Calculated properties

DFT (r2SCAN) predicts that Nb2Mo4Zn3C3 (space group C2/c) has an intraband plasma frequency of 2.81 eV, a √⟨v_F²⟩ of 2.98 ×10⁵ m/s, a λ × ρ0 of 20.0 ×10⁻¹⁶ Ω m², a minimum plasma frequency of 2.15 eV, a highest plasma frequency ωp in any direction of 3.09 eV and a resistivity × MFP along the best axis of 16.7 ×10⁻¹⁶ Ω m². DFT (r2SCAN) gives Ti4V2Ga3C3 (space group C2/c) an avg. Bader vol. (Ti) of 9.5 Å³, an avg. Bader vol. (V) of 9.8 Å³, an avg. Bader vol. (Ga) of 20.3 Å³ and an avg. Bader vol. (C) of 12.1 Å³. DFT (r2SCAN) gives Ca2Pd4GaAl3 (space group P-4m2) a width of the hyperbolic region of 0.00 eV and a mean imaginary part of the interband dielectric function from 800 to 2500 nm of 46. DFT (r2SCAN) gives Ba6MgSi2 (space group Immm) a density of states at the Fermi energy of 0.34 per eV per atom.